Simulation summary

When triclinic AlAsGaInSb₂ in No. 1 is calculated with HSE12 (remark: doubtful: it includes the strain energy of another functional's geometry), the energy of mixing ΔE_mix (reference states: Ga₂AlAsSb₂ and In₂AlAsSb₂, both in space group Cm) is -4.848 meV per atom.